Computed values

MACE-MPA-0 (machine-learned potential) gives Cr2IrAu5 in I4/mmm, No. 139 a modulus of rigidity (Hill average) of 45.61 GPa, a Hill Young's modulus EH of 124.8 GPa, a frequency of the highest optical mode at Γ in the computed cell of 191.9 1/cm, an excess enthalpy over a mechanical mixture of Pm-3m CrIr3 and Pm-3m CrAu3 of 117.5 meV/atom, a polycrystalline Poisson's ratio ν (Hill average) of 0.368 and a vL (polycrystal) of 3.717 km s⁻¹.